Simulation summary

At the SOGGA level, a MoPd2(100) slab [Cmcm] (8.2 Å film) shows an E_vac − E_F of 5.02 eV.